Simulation summary

(101)-oriented alpha-cristobalite SiO$_{2}$ with a silanol number of 4.9 OH/nm2 (all single silanols), reaction O-SiH3* + HCOOH → O-SiH2(O2CH)* + H2 (co-reactant's ligand exchange; following O-H* + SiH3(NiPr2) → O-SiH3* + HNiPr2; the grafted Si is bonded to one O of the surface), cell area 1.63 nm² / transition-state theory on r²SCAN+rVV10 (remark: this method missed its lab check on barriers) / log10 of the rate constant (s⁻¹) for reaction from the adsorbed state at 300 °C 1.6 / log10 of the rate constant (s⁻¹) for reaction from the adsorbed state at 400 °C 3.0